Simulation summary

* K3Ca2PdO6 (C2/m): DFT-r2SCAN Fermi-level DOS projected onto Ca 3d orbitals (per eV per Ca atom) 0.075, Fermi-level DOS projected onto Pd 4d orbitals (per eV per Pd atom) 2.01, Fermi-level DOS projected onto O 2p orbitals (per eV per O atom) 0.80
* Li3AuGa2 (I41/amd): DFT-r2SCAN Fermi-level DOS projected onto Au 5d orbitals (per eV per Au atom) 0.092, Fermi-level DOS projected onto Ga 4s orbitals (per eV per Ga atom) 0.045, Fermi-level DOS projected onto Ga 4p orbitals (per eV per Ga atom) 0.52
* Ni₂FeSe₄ (C2/m): DFT-r2SCAN Fermi-level DOS projected onto Ni 3d orbitals (per eV per Ni atom) 0.25, Fermi-level DOS projected onto Fe 3d orbitals (per eV per Fe atom) 0.83, Fermi-level DOS projected onto Se 4p orbitals (per eV per Se atom) 0.40
* Ba2Au3In2 (C2/m): DFT-r2SCAN Fermi-level DOS projected onto Ba 5d orbitals (per eV per Ba atom) 0.50, Fermi-level DOS projected onto Au 5d orbitals (per eV per Au atom) 0.049, Fermi-level DOS projected onto In 5s orbitals (per eV per In atom) 0.046, Fermi-level DOS projected onto In 5p orbitals (per eV per In atom) 0.60
* Zr₄ZnSnC₂ (P6̄m2): DFT-r2SCAN Fermi-level DOS projected onto Zr 4d orbitals (per eV per Zr atom) 0.69, Fermi-level DOS projected onto Zn 3d orbitals (per eV per Zn atom) 0.013, Fermi-level DOS projected onto Sn 5s orbitals (per eV per Sn atom) 0.010, Fermi-level DOS projected onto Sn 5p orbitals (per eV per Sn atom) 0.098, Fermi-level DOS projected onto C 2p orbitals (per eV per C atom) 0.10
* La₂Pd₄Zn₃Sn (P4̄m2): DFT-r2SCAN Fermi-level DOS projected onto La 5d orbitals (per eV per La atom) 1.04, Fermi-level DOS projected onto La 4f orbitals (per eV per La atom) 0.10, Fermi-level DOS projected onto Pd 4d orbitals (per eV per Pd atom) 0.21, Fermi-level DOS projected onto Zn 3d orbitals (per eV per Zn atom) 0.010, Fermi-level DOS projected onto Sn 5s orbitals (per eV per Sn atom) 0.019, Fermi-level DOS projected onto Sn 5p orbitals (per eV per Sn atom) 0.70
* Mg₄Rh₂Ag₃ (P3̄m1): DFT-r2SCAN Fermi-level DOS projected onto Rh 4d orbitals (per eV per Rh atom) 0.41, Fermi-level DOS projected onto Ag 4d orbitals (per eV per Ag atom) 0.033
* SmIrSi₃ (I4mm): DFT-r2SCAN Fermi-level DOS projected onto Sm 5d orbitals (per eV per Sm atom) 0.25, Fermi-level DOS projected onto Ir 5d orbitals (per eV per Ir atom) 0.24, Fermi-level DOS projected onto Si 3p orbitals (per eV per Si atom) 0.20
* hexagonal diamond Sn: DFT-r2SCAN Fermi-level DOS projected onto Sn 5s orbitals (per eV per Sn atom) 0.001, Fermi-level DOS projected onto Sn 5p orbitals (per eV per Sn atom) 0.019
* Y₂Ni₁₆Al (R3m): DFT-r2SCAN Fermi-level DOS projected onto Y 4d orbitals (per eV per Y atom) 0.27, Fermi-level DOS projected onto Ni 3d orbitals (per eV per Ni atom) 1.03, Fermi-level DOS projected onto Al 3p orbitals (per eV per Al atom) 0.20
* LaGa (Pm3̄m): DFT-r2SCAN Fermi-level DOS projected onto La 5d orbitals (per eV per La atom) 0.49, Fermi-level DOS projected onto La 4f orbitals (per eV per La atom) 0.059, Fermi-level DOS projected onto Ga 4s orbitals (per eV per Ga atom) 0.031, Fermi-level DOS projected onto Ga 4p orbitals (per eV per Ga atom) 0.22
* Ba6Au5Sn (Immm): DFT-r2SCAN Fermi-level DOS projected onto Ba 5d orbitals (per eV per Ba atom) 0.90, Fermi-level DOS projected onto Au 5d orbitals (per eV per Au atom) 0.053, Fermi-level DOS projected onto Sn 5s orbitals (per eV per Sn atom) 0.029, Fermi-level DOS projected onto Sn 5p orbitals (per eV per Sn atom) 0.61
* Sc₃Mg₄Pd₄ (Immm): DFT-r2SCAN Fermi-level DOS projected onto Sc 3d orbitals (per eV per Sc atom) 0.93, Fermi-level DOS projected onto Pd 4d orbitals (per eV per Pd atom) 0.11
* TiCoIrGa (F-43m): DFT-r2SCAN Fermi-level DOS projected onto Ti 3d orbitals (per eV per Ti atom) 0.41, Fermi-level DOS projected onto Co 3d orbitals (per eV per Co atom) 0.29, Fermi-level DOS projected onto Ir 5d orbitals (per eV per Ir atom) 0.22, Fermi-level DOS projected onto Ga 4s orbitals (per eV per Ga atom) 0.019, Fermi-level DOS projected onto Ga 4p orbitals (per eV per Ga atom) 0.18
* Pt₂Zn (Pnma): DFT-r2SCAN Fermi-level DOS projected onto Pt 5d orbitals (per eV per Pt atom) 0.57, Fermi-level DOS projected onto Zn 3d orbitals (per eV per Zn atom) 0.009
* Y₃AsTe₂ (P3̄m1): r2SCAN+rVV10 Fermi-level DOS projected onto Y 4d orbitals (per eV per Y atom) 0.71, Fermi-level DOS projected onto As 4s orbitals (per eV per As atom) 0.007, Fermi-level DOS projected onto As 4p orbitals (per eV per As atom) 0.082, Fermi-level DOS projected onto Te 5s orbitals (per eV per Te atom) 0.006, Fermi-level DOS projected onto Te 5p orbitals (per eV per Te atom) 0.081
* YScAl₂ (P4/mmm): DFT-r2SCAN Fermi-level DOS projected onto Y 4d orbitals (per eV per Y atom) 0.45, Fermi-level DOS projected onto Sc 3d orbitals (per eV per Sc atom) 0.55, Fermi-level DOS projected onto Al 3p orbitals (per eV per Al atom) 0.12
* Sc₃ZrRu₄ (R3̄m): DFT-r2SCAN Fermi-level DOS projected onto Sc 3d orbitals (per eV per Sc atom) 0.43, Fermi-level DOS projected onto Zr 4d orbitals (per eV per Zr atom) 0.46, Fermi-level DOS projected onto Ru 4d orbitals (per eV per Ru atom) 0.46
* Fe3Ir5 (Cmmm): DFT-r2SCAN Fermi-level DOS projected onto Fe 3d orbitals (per eV per Fe atom) 0.47, Fermi-level DOS projected onto Ir 5d orbitals (per eV per Ir atom) 0.88
* GdB2 (P6/mmm): DFT-r2SCAN Fermi-level DOS projected onto Gd 5d orbitals (per eV per Gd atom) 0.62, Fermi-level DOS projected onto Gd 4f orbitals (per eV per Gd atom) 0.040, Fermi-level DOS projected onto B 2p orbitals (per eV per B atom) 0.27
* Zr₂NiPt (P2₁/m): DFT-r2SCAN Fermi-level DOS projected onto Zr 4d orbitals (per eV per Zr atom) 0.54, Fermi-level DOS projected onto Ni 3d orbitals (per eV per Ni atom) 0.22, Fermi-level DOS projected onto Pt 5d orbitals (per eV per Pt atom) 0.093
* CaFeAl₃ (Pm3̄m): DFT-r2SCAN Fermi-level DOS projected onto Ca 3d orbitals (per eV per Ca atom) 0.22, Fermi-level DOS projected onto Fe 3d orbitals (per eV per Fe atom) 0.42, Fermi-level DOS projected onto Al 3p orbitals (per eV per Al atom) 0.13
* LiCo₅S₈ (F4̄3m): DFT-r2SCAN Fermi-level DOS projected onto Co 3d orbitals (per eV per Co atom) 0.45, Fermi-level DOS projected onto S 3p orbitals (per eV per S atom) 0.35
* SrNiAl₄ (Pmma): DFT-r2SCAN Fermi-level DOS projected onto Sr 4d orbitals (per eV per Sr atom) 0.30, Fermi-level DOS projected onto Ni 3d orbitals (per eV per Ni atom) 0.27, Fermi-level DOS projected onto Al 3p orbitals (per eV per Al atom) 0.18
* Nb₁₄FePt (P4/mmm): DFT-r2SCAN Fermi-level DOS projected onto Nb 4d orbitals (per eV per Nb atom) 0.64, Fermi-level DOS projected onto Fe 3d orbitals (per eV per Fe atom) 0.80, Fermi-level DOS projected onto Pt 5d orbitals (per eV per Pt atom) 0.22
* CuNiPdSe₄ (Imma): DFT-r2SCAN Fermi-level DOS projected onto Cu 3d orbitals (per eV per Cu atom) 0.24, Fermi-level DOS projected onto Ni 3d orbitals (per eV per Ni atom) 0.37, Fermi-level DOS projected onto Pd 4d orbitals (per eV per Pd atom) 0.29, Fermi-level DOS projected onto Se 4p orbitals (per eV per Se atom) 0.47
* MgAgIn₂ (I4/mmm): DFT-r2SCAN Fermi-level DOS projected onto Ag 4d orbitals (per eV per Ag atom) 0.039, Fermi-level DOS projected onto In 5s orbitals (per eV per In atom) 0.11, Fermi-level DOS projected onto In 5p orbitals (per eV per In atom) 0.36
* Li5Cu4P6 (Immm): DFT-r2SCAN Fermi-level DOS projected onto Cu 3d orbitals (per eV per Cu atom) 0.15, Fermi-level DOS projected onto P 3p orbitals (per eV per P atom) 0.38
* Sc₆CSe₃ (P2₁/c): DFT-r2SCAN Fermi-level DOS projected onto Sc 3d orbitals (per eV per Sc atom) 0.91, Fermi-level DOS projected onto C 2p orbitals (per eV per C atom) 0.12, Fermi-level DOS projected onto Se 4p orbitals (per eV per Se atom) 0.067
* Sc₆AsSe₅ (C2/m): DFT-r2SCAN Fermi-level DOS projected onto Sc 3d orbitals (per eV per Sc atom) 0.87, Fermi-level DOS projected onto As 4s orbitals (per eV per As atom) 0.003, Fermi-level DOS projected onto As 4p orbitals (per eV per As atom) 0.039, Fermi-level DOS projected onto Se 4p orbitals (per eV per Se atom) 0.057
* YIrGa₄Al (P4/mmm): DFT-r2SCAN Fermi-level DOS projected onto Y 4d orbitals (per eV per Y atom) 0.30, Fermi-level DOS projected onto Ir 5d orbitals (per eV per Ir atom) 0.30, Fermi-level DOS projected onto Ga 4s orbitals (per eV per Ga atom) 0.045, Fermi-level DOS projected onto Ga 4p orbitals (per eV per Ga atom) 0.19, Fermi-level DOS projected onto Al 3p orbitals (per eV per Al atom) 0.20
* La2Mg5Ag5 (Pmmm): DFT-r2SCAN Fermi-level DOS projected onto La 5d orbitals (per eV per La atom) 1.70, Fermi-level DOS projected onto La 4f orbitals (per eV per La atom) 0.14, Fermi-level DOS projected onto Ag 4d orbitals (per eV per Ag atom) 0.040